Calculated properties

At the N12 level, H6 Rb1 Ru1 Y1 (F-43m) shows a formation energy per atom of -0.16 eV per atom. According to LAK, Bi1 In4 Ni4 Sb3 (P-43m) (remark: doubtful: it includes the strain energy of another functional's geometry) has a formation energy per atom of -0.05 eV per atom. According to HSE06, B1 Br2 K1 O3 Zn2 (R32) has a formation energy per atom of -1.91 eV per atom. At the PBEsol level, Cu2 Ge1 Se2 Te1 (Imm2) shows a formation energy per atom of -0.17 eV per atom. According to HSE06, ilmenite-type ZnSnO3 has a formation energy per atom of -1.57 eV per atom. At the r2SCAN level, Mg3BeP2N6 (P1) shows a formation energy per atom of -1.16 eV per atom. According to LDA, Mg2 O1 Sc6 (Fm-3m) has a formation energy per atom of -0.76 eV per atom. According to PBEsol, MoAu3Zn2 (P4/mmm) has a formation energy per atom of -0.05 eV per atom. At the PBEsol level, Co3 Cr2 Mo1 Pt3 Ta3 (P-1) shows a formation energy per atom of -0.29 eV per atom. At the r2SCAN level, Cu2 Hg1 Se1 Sn1 Te3 (Cm) shows a formation energy per atom of -0.22 eV per atom. At the GAM level, Ba1 Cl1 O2 Sb1 (Cmcm) shows a formation energy per atom of -2.00 eV per atom. At the PBEsol level, Al1 Cu4 Sc1 (F-43m) shows a formation energy per atom of -0.31 eV per atom. At the r2SCAN+SOC level, Al1 Mo4 Nb1 Pt2 (P-4m2) shows a formation energy per atom of -0.25 eV per atom. According to HSE06, Ir1 Mo1 V2 (Fm-3m) has a formation energy per atom of -0.44 eV per atom. At the HSE06 level, Ga1 Nb1 Pd1 (P6_3/mmc) shows a formation energy per atom of -0.54 eV per atom. According to BLYP, TiVC2 (P63/mmc) has a formation energy per atom of -0.68 eV per atom. At the r2SCAN level, Ag1 O2 Rb1 (Cmcm) shows a formation energy per atom of -0.76 eV per atom. According to rev-vdW-DF2, Ag7 Cu1 (Fm-3m) has a formation energy per atom of 0.04 eV per atom. At the PET-OMat-S (machine-learned potential) level, Bi1 Te2 (P-1) (remark: doubtful: it includes the strain energy of another functional's geometry) shows a formation energy per atom of -0.13 eV per atom. According to LDA, Ge3 S2 Se3 Sn2 (R3m) (remark: doubtful: it includes the strain energy of another functional's geometry) has a formation energy per atom of -0.31 eV per atom. At the LDA level, Al4 As2 P1 Sb1 (R3m) shows a formation energy per atom of -0.37 eV per atom. According to r2SCAN, Au4 B1 Cu2 Sc2 (I4/mmm) has a formation energy per atom of -0.27 eV per atom. According to vdW-DF-C09, N4 Ta2 Ti1 Zr1 (Cmmm) (remark: doubtful: it includes the strain energy of another functional's geometry) has a formation energy per atom of -1.85 eV per atom. At the r2SCAN level, RbNaZnO2 (I4mm) shows a formation energy per atom of -1.32 eV per atom.